Simulation summary

With r2SCAN+rVV10, we obtain for the reaction O-SiMe3* + OH → O-SiMe2(CH2)* + H2O (hydrogen abstraction by a radical; following O-H* + SiMe3(NMe2) → O-SiMe3* + HNMe2; the grafted Si is bonded to one O of the surface) on α-cristobalite SiO2(101) surface with a single-silanol density of 4.9 nm⁻² (1.63 nm² cell) (remark: not checked against measurements) a reaction energy (from the separated reactants to the separated products) of -0.82 eV, a reaction energy (from the separated reactants to the adsorbed products, before desorption) of -0.94 eV and a desorption energy of the gaseous product of 0.12 eV.

With r2SCAN with HSE06 band edges, we obtain for a substitutional bromine impurity at the oxygen site in ordered Hf0.5Zr0.5O2 (#65) (on the 4g site with 1 Hf + 2 Zr neighbours at a mean 2.10 Å, in the growth that favours it most, with chemical potentials relative to the elements of -1.94 eV for Br and -5.3 eV for O) (remark: the host itself is unstable; the chemical potentials are unsure; not converged with the cell's size; not checked against measurements) a formation energy with Fermi level at valence band top (charge +1) of -1.03 eV and a formation energy with Fermi level in mid gap of 1.61 eV.

Calculations on an N atom (bonded to 2 C and Hf; one of 2 alike) of intact adsorbed Hf(NEtMe)4 on bare (-111) surface of monoclinic HfO2 (coverage 0.76 per nm²) with r2SCAN ΔSCF on r2SCAN+rVV10 geometries (remark: its lab check passed, but had no case like this) yield a core-level N 1s binding energy (from the vacuum level of the adsorbate-free surface, calibrated to one measured line) of 402.25 eV.

With ωB97M-V//ωB97X-D3(BJ), we obtain for the gas-phase dissociative ionization e⁻ + PH2(OEt) → PH2⁺ + OEt + 2 e⁻ (remark: not checked against measurements; a structure keeps a stray imaginary mode) a thermochemical threshold energy at 0 K of 13.05 eV.

With transition-state theory on r2SCAN+rVV10, we obtain for the reaction Mo(NtBu)2(NMe2)2 → Mo(NtBu)2(NMe2)* + NMe2* (Mo(NtBu)2(NMe2)2 = bis(tert-butylimido)bis(dimethylamido)molybdenum) on clean (001) surface of C54-TiSi2 (1.57 nm² cell, gas at 10 Pa) (remark: this method missed its lab check on sticking probabilities; an upper limit; no saddle was found; other bonds change too; the slab has a lower form) a log10 of the reaction probability per collision (250 °C) of 0.0.

Calculations on the reaction CH3NHC* → CH3NC* + H* on Cu(111) with r2SCAN+rVV10//rev-vdW-DF2 (remark: not checked against measurements) yield a reaction energy (each species adsorbed separately) of -0.10 eV.

With rev-vdW-DF2, we obtain for the reaction between adsorbed cyclo[C(C(CH2)(CH3))CHCHC(CH3)CHCH] and adsorbed O that yields adsorbed cyclo[C(C(CH)(CH3))CHCHC(CH3)CHCH] and OH on Ru(10-11) (remark: not checked against measurements) a reaction energy (each species adsorbed separately) of 0.38 eV.

Calculations on monoclinic (P21/c) HfO2 with Ga on 18.8% of the cation sites and compensating vacancies on 4.69% of the O sites (stress-free, one quasi-random Hf26Ga6O61 cell) with hybrid DFT (HSE06) (remark: not checked against measurements) yield a shortest edge of the pseudocubic cell of 5.107 Å, a middle edge of the pseudocubic cell of 5.113 Å and a longest edge of the pseudocubic cell of 5.293 Å.

Calculations on interstitial Ru in 3R-MoS2 (R3m) with hybrid DFT (HSE06) (remark: a lower state may be missing; a charge may not be stable; this method missed its lab check on levels) yield a zero phonon line (electron capture at charge +1) of 0.69 eV, a relaxation energy (electron capture at charge +1) of 0.09 eV, a mean phonon energy (electron capture at charge +1) of 24 meV, a lower bound on the Huang Rhys factor (electron capture at charge +1) of 3.7, a classical barrier to nonradiative capture (electron capture at charge +1) of 1.01 eV and an emission peak if radiative (electron capture at charge +1) of 0.60 eV.

Calculations on an O atom (bonded to 2 Al at 1.71 to 1.73 Å and 1 In at 2.24 Å; 0.6 Å into the amorphous In3GaZn2O8 from the interface) in a stack of amorphous Al2O3 on amorphous In3GaZn2O8 with hybrid DFT (HSE06) (remark: one small model of the interface) yield an intrinsic-atomic-orbital (IAO) charge of O (ground state) of -0.91 e.

Calculations on the reaction O-H* + AlMe3 → O-AlMe2* + CH4 (AlMe3 = trimethylaluminium) at a full inhibitor layer of (dimethylamino)trimethylsilane (bound by SiMe3(NMe2) + H* → SiC3H9* + C2H7N; 2.7 per nm²), less one molecule per cell, on amorphous Al2O3 with 7.2×10¹⁴ OH/cm² (1.11 nm² cell, gas at 10 Pa) with transition-state theory on optB88-vdW//r2SCAN+rVV10 (remark: not checked against measurements; one patch of a glass that a learned potential made; the slab has a lower form; with estimated vibrations) yield a Arrhenius activation energy of the reaction from the adsorbed state (250 °C) of 0.20 eV, a log10 of the rate constant of the reaction from the adsorbed state in s⁻¹ (250 °C) of 11.2, a log10 of the reverse rate constant in s⁻¹ (250 °C) of -7.9, a Arrhenius activation energy of desorption of the gaseous product (250 °C) of 0.24 eV, a log10 of the rate constant of desorption of the gaseous product in s⁻¹ (250 °C) of 10.8 and a log10 of the reaction probability per collision (250 °C) of 0.0.

Calculations on the gas-phase reaction Al(CH3CH(CH3)O)(CH3)2 + Si(OH)(OSiH3)3 → Al(OSi(OSiH3)3)(CH3CH(CH3)O)(CH3) + CH4 (second reactant: a molecular model of a lone silanol; surface modeled: silica) with transition-state theory with Eckart tunneling on PBE0-D3(BJ)//ωB97X-D3(BJ) (remark: not checked against measurements; overstated, as the saddle lies below the reactants) yield a log10 of the rate constant in cm³ molecule⁻¹ s⁻¹ (100 °C, high-pressure limit) of -13.2, a log10 of the rate constant in cm³ molecule⁻¹ s⁻¹ (200 °C, high-pressure limit) of -14.4, a log10 of the rate constant in cm³ molecule⁻¹ s⁻¹ (300 °C, high-pressure limit) of -15.1 and a log10 of the rate constant in cm³ molecule⁻¹ s⁻¹ (400 °C, high-pressure limit) of -15.5.

Calculations on a substitutional hydrogen impurity at the oxygen site in cubic scandium oxide with G0W0 from r2SCAN + r2SCAN relaxation energies (remark: the host's gap may be too narrow; the carriers probably lie mostly on the host's atoms; a doubtful quasiparticle; not converged with the cell's size; not checked against measurements) yield a transition level above valence band (0/-1) of 5.69 eV.

With HISS, we obtain for V_O near the a-Al2O3/a-InGaZnO4 interface (0.7 Å into the amorphous InGaZnO4 from interface 2, total charge +1, reaction: H in the O vacancy → the vacancy + H on a nearby anion) (remark: one path at one site in one model; may include a change elsewhere in the stack; not checked against measurements) a forward barrier of 2.09 eV, a reverse barrier of 1.06 eV and a reaction energy (final less initial state) of 1.03 eV.

With DFT (r2SCAN), we obtain for an extra F atom in amorphous Ti35Al15N50 (in one cell, at the most stable site, with nearby atoms Al 1.84, Ti 2.15, Ti 2.35, Ti 2.47 Å away) (remark: a learned potential made the glass) a Bader charge of F of -0.89 e, a rough partial volume of F of 5.8 Å³, a change in the cell's magnetic moment on adding F of -1.63 μB and a largest displacement of a host atom (one of Ti) of 0.30 Å.

Calculations on an In atom (bonded to 6 O at 2.08 to 2.30 Å) in non-crystalline In–Ga–Zn oxide with [In]:[Ga]:[Zn] = 2:3:1 (defect-free, quenched sample 1) with HSE06 on r2SCAN geometries (remark: such values missed their lab check, which had only other elements; a learned potential made the glass) yield a quadrupole coupling C_Q of ¹¹⁵In of -290 MHz.

Calculations on interstitially incorporated C close to where the SiO2 film meets the 4H-SiC(11-20) substrate (6.4 Å into the 4H-SiC from interface 1, bonded to 1 C + 2 Si at charge +2, bonded to 1 C + 3 Si at charge -2) with TASK (remark: one site in one model; shallow levels aren't counted) yield a stable charge with the Fermi level at the VBM of 4H-SiC of 2 e and a stable charge with the Fermi level at the CBM of 4H-SiC of -2 e.

Calculations on substitutional Cl at the O site in a-InGaZnO with In:Ga:Zn = 4:1:1 (at an O site originally bonded to Ga at 2.00 Å, Zn at 2.07 Å, In at 2.27 Å, In at 2.30 Å) with hybrid DFT (HSE06) (remark: a learned potential made the glass; not checked against measurements; one site in one model; includes a lasting rearrangement of the glass) yield a reaction energy of filling the O vacancy (negative if favourable) (from ½Cl2, charge +2 when empty and +1 when filled, Fermi level at the conduction band minimum) of -0.90 eV.

With ωB97M-V//ωB97X-D3(BJ), we obtain for the NBr + Cl⁺ + 2e⁻ channel in the electron ionization of gas-phase NClBr (remark: not checked against measurements) a thermochemical threshold energy at 0 K of 15.07 eV.

With HSE06 on r2SCAN geometries, we obtain for Sn-doped Ge (Fd-3m, 3.12 at.% substitutional Sn, 1.4×10²¹ cm⁻³) (periodic array of neutral dopants, at the undoped r2SCAN lattice, no spin-orbit coupling, conduction band edge taken at L) (remark: not checked against measurements) a band velocity relative to the undoped band's (corrected for the array's band folding, conduction band, at the level that one electron per dopant would reach) of 1, a spectral weight kept by the unfolded band (conduction band, at the level that one electron per dopant would reach) of 98 %, a share of the band on Sn (conduction band, at the level that one electron per dopant would reach) of 2.9 % and a share of the band on the replaced atom before doping (conduction band, at the level that one electron per dopant would reach) of 3.1 %.

With ωB97X-D3(BJ), we obtain for the reactant complex of the gas-phase reaction Si(OCH3)3(CH2CH2CH3) + cyclo[NHSiH2NHSiH2] → Si(OCH3)2(CH2CH2CH3)(cyclo[NSiH2NHSiH2]) + CH3OH (singlet; second reactant: a molecular model of a silazane ring of two Si; surface modeled: silicon nitride) (remark: a structure keeps a stray imaginary mode) an entropy at 298 K and 1 bar relative to the separated reactants of -154.7 J/(mol K).

Calculations on the gas-phase dissociative electron attachment e⁻ + OsMe → Os⁻ + CH3 with PBE0-D3(BJ)//ωB97X-D3(BJ) (remark: not checked against measurements) yield a thermochemical threshold energy at 0 K of 1.59 eV.

Calculations on the gas-phase dissociative electron attachment e⁻ + TiCpBr3 → TiBr3⁻ + Cp with PBE0-D3(BJ)//ωB97X-D3(BJ) (remark: not checked against measurements) yield a thermochemical threshold energy at 0 K of 0.88 eV.

With PBEsol + SOC + Landauer transport, we obtain for the N-terminated rock-salt TaN(111) / bcc W(110) junction (listed from the bottom up, matched at 5:6 surface cells, strained by up to 1%, each crystal's close-packed rows turned from the last one's by 19°) (remark: the same calculation in r2SCAN missed its lab check on sharp joins of pure metals; an idealized interface) a specific resistance of 2.09 fΩ m², a mean electron reflection probability (incident from the lower TaN) of 79.3 %, a mean electron reflection probability (incident from the upper W) of 56.9 % and a Landauer conductance per area of 0.3258 ×10¹⁵ S/m².